{"formula": "Hf on In's site near the interface of amorphous HfO2 on amorphous In2O3", "case": "3.0 Å into the amorphous In2O3 from interface 1, at a site bonded to 6 O", "xc": "HSE06", "remark": "one site in one model; the glass itself may hold the carrier; includes a wider rearrangement of the stack; involves a charge at which the stack's own anions bond to each other; not converged with the cell's size", "E(+3/+1) − EV, with EV of amorphous In2O3 [eV]": 1.07, "conduction band minimum of amorphous In2O3 minus the (+3/+1) charge transition level [eV]": 0.97, "E(+3/+1) − EV, with EV of amorphous HfO2 [eV]": 1.32, "conduction band minimum of amorphous HfO2 minus the (+3/+1) charge transition level [eV]": 4.24}